Calculated properties

Mg2Ga (P63/mmc), (0001)-oriented surface, 7.2 Å film by HSE12 (remark: doubtful: it includes the strain energy of another functional's geometry) → surface energy 0.62 J m⁻²
BaPtPd2Ga4 (R-3m) by PBEsol → near-Fermi-level density of states (DOS, window half-width ≈ 0.4 eV) 0.384 states/eV per atom
ScWF6 (Fm-3m), Nb-for-W substitution, 1 in 4 by PET-OMAD-S (machine-learned potential) → ΔE_sub -3.48 eV
Co3Si (P63/mmc), V substituting for Co, 1 in 18 by r2SCAN → near-Fermi-level density of states (DOS, window half-width ≈ 0.4 eV) 0.995 states/eV per atom